Calculated properties

[DFT (PBEsol)] perovskite SrTiO3 with 4 Ca for Sr in 8 formula units, one quasi-random cell, (001) film at -1% biaxial strain, space group Pm, pseudocubic axes a ≤ b (remark: not checked against measurements; the perovskite cell's tilts and polarity may come from its cation order; for one orientation of the dopants): mean octahedron–anion–octahedron bond angle = 160.5 deg, maximum deviation of the cell angles from 90° = 0.1 deg
[DFT (PBEsol)] Ba4Hf3O10 in the Ruddlesden-Popper structure, sp. gr. I4/mmm, zero external stress, indexed on the ideal Ruddlesden-Popper cell, b ≥ a (remark: not checked against measurements; its symmetry isn't settled): mean octahedron–anion–octahedron bond angle = 179.2 deg
[r2SCAN+rVV10] Ca4Ti3O10 in the Ruddlesden-Popper structure, sp. gr. P21/c, zero external stress, indexed on the ideal Ruddlesden-Popper cell, b ≥ a (remark: not checked against measurements; the Ruddlesden-Popper cell can't hold tilts that may lower it): mean octahedron–anion–octahedron bond angle = 155.8 deg, maximum deviation of the cell angles from 90° = 0.5 deg
[DFT-LDA] perovskite-phase DyAlO3, stress-free Pnma crystal, a ≤ b ≤ c along the pseudocubic cell edges (remark: not checked against measurements): mean octahedron–anion–octahedron bond angle = 151.8 deg, maximum deviation of the cell angles from 90° = 1.8 deg
[r2SCAN+rVV10] perovskite LaLuO3, stress-free, space group Pnma, pseudocubic axes a ≤ b ≤ c (remark: not checked against measurements): mean octahedron–anion–octahedron bond angle = 143.0 deg, maximum deviation of the cell angles from 90° = 1.7 deg
[r2SCAN+rVV10] perovskite LaScO3, stress-free, space group Pnma, pseudocubic axes a ≤ b ≤ c (remark: not checked against measurements): mean octahedron–anion–octahedron bond angle = 148.7 deg, maximum deviation of the cell angles from 90° = 1.1 deg
[DFT-LDA] perovskite PrAlO3, stress-free, space group R-3c, pseudocubic axes a ≤ b ≤ c (remark: not checked against measurements): mean octahedron–anion–octahedron bond angle = 165.8 deg, maximum deviation of the cell angles from 90° = 0.4 deg
[r2SCAN+rVV10] Ca-alloyed SrZrO3 perovskite with 4 Ca on the Sr sublattice per 8 formula units, single SQS cell, stress σ = 0, SG Pm, pseudocubic setting with a ≤ b ≤ c (remark: not checked against measurements; the perovskite cell's tilts and polarity may come from its cation order): mean octahedron–anion–octahedron bond angle = 149.9 deg, maximum deviation of the cell angles from 90° = 1.2 deg
[r2SCAN+rVV10] Sr5Ti4O13 in the Ruddlesden-Popper structure, stress-free, space group Ccce, the ideal Ruddlesden-Popper cell's axes a ≤ b (remark: not checked against measurements): mean octahedron–anion–octahedron bond angle = 177.0 deg
[DFT-LDA] perovskite-phase SrHfO3, stress-free Pnma crystal, a ≤ b ≤ c along the pseudocubic cell edges (remark: not checked against measurements): mean octahedron–anion–octahedron bond angle = 155.5 deg, maximum deviation of the cell angles from 90° = 0.5 deg
[DFT (PBEsol)] perovskite (CaTiO3)_8 containing 2 Ca-site Y and 2 Ti-site Al, single stress-free SQS cell, P1, axes a_pc ≤ b_pc ≤ c_pc (remark: not checked against measurements; the perovskite cell's tilts and polarity may come from its cation order): mean octahedron–anion–octahedron bond angle = 152.9 deg, maximum deviation of the cell angles from 90° = 1.3 deg
[r2SCAN+rVV10] perovskite PrScO3, stress-free, space group Pnma, pseudocubic axes a ≤ b ≤ c (remark: not checked against measurements): mean octahedron–anion–octahedron bond angle = 147.1 deg, maximum deviation of the cell angles from 90° = 1.9 deg
[r2SCAN+rVV10] perovskite CaTiO3 with 1 Mg for Ti and 2 La for Ca in 8 formula units, lowest arrangement found, stress-free, space group P1, pseudocubic axes a ≤ b ≤ c (remark: not checked against measurements; the perovskite cell's tilts and polarity may come from its cation order): mean octahedron–anion–octahedron bond angle = 155.1 deg, maximum deviation of the cell angles from 90° = 0.7 deg
[DFT (PBEsol)] perovskite LaAlO3, stress-free, space group Imma, pseudocubic axes a ≤ b ≤ c (remark: not checked against measurements): mean octahedron–anion–octahedron bond angle = 168.2 deg, maximum deviation of the cell angles from 90° = 0.3 deg
[r2SCAN+rVV10] Ca4Zr3O10 in the Ruddlesden-Popper structure, sp. gr. P21/c, zero external stress, indexed on the ideal Ruddlesden-Popper cell, b ≥ a (remark: not checked against measurements; the Ruddlesden-Popper cell can't hold tilts that may lower it): mean octahedron–anion–octahedron bond angle = 145.5 deg, maximum deviation of the cell angles from 90° = 1.8 deg
[r2SCAN+rVV10] perovskite-phase SmAlO3, stress-free Pnma crystal, a ≤ b ≤ c along the pseudocubic cell edges (remark: not checked against measurements): mean octahedron–anion–octahedron bond angle = 159.9 deg, maximum deviation of the cell angles from 90° = 0.1 deg
[DFT (PBEsol)] perovskite-phase BaZrO3, I4/mcm, stress-free, axes a_pc ≤ b_pc ≤ c_pc (remark: not checked against measurements; its symmetry isn't settled): mean octahedron–anion–octahedron bond angle = 172.9 deg
[DFT (PBEsol)] perovskite AgTaO3, stress-free, space group R-3c, pseudocubic axes a ≤ b ≤ c (remark: not checked against measurements): mean octahedron–anion–octahedron bond angle = 158.4 deg, maximum deviation of the cell angles from 90° = 1.1 deg
[r2SCAN+rVV10] perovskite-phase TbScO3, stress-free Pnma crystal, a ≤ b ≤ c along the pseudocubic cell edges (remark: not checked against measurements): mean octahedron–anion–octahedron bond angle = 140.4 deg, maximum deviation of the cell angles from 90° = 3.0 deg
[r2SCAN+rVV10] perovskite-phase BiAlO3, R3c, stress-free, axes a_pc ≤ b_pc ≤ c_pc (remark: not checked against measurements): mean octahedron–anion–octahedron bond angle = 164.3 deg, maximum deviation of the cell angles from 90° = 0.4 deg
[r2SCAN+rVV10] perovskite-phase YScO3, stress-free Pnma crystal, a ≤ b ≤ c along the pseudocubic cell edges (remark: not checked against measurements): mean octahedron–anion–octahedron bond angle = 139.7 deg, maximum deviation of the cell angles from 90° = 3.1 deg
[r2SCAN+rVV10] perovskite-phase BiScO3, R3c, stress-free, axes a_pc ≤ b_pc ≤ c_pc (remark: not checked against measurements): mean octahedron–anion–octahedron bond angle = 149.1 deg, maximum deviation of the cell angles from 90° = 0.6 deg
[DFT (PBEsol)] Ruddlesden-Popper Sr2ZrO4, stress-free, space group P42/ncm, the ideal Ruddlesden-Popper cell's axes a ≤ b (remark: not checked against measurements): mean octahedron–anion–octahedron bond angle = 169.5 deg
[DFT-LDA] Ca-alloyed BaZrO3 perovskite with 2 Ca on the Ba sublattice per 8 formula units, single SQS, fully relaxed, space group Pmm2, pseudocubic a ≤ b ≤ c (remark: not checked against measurements; the perovskite cell's tilts and polarity may come from its cation order): mean octahedron–anion–octahedron bond angle = 160.3 deg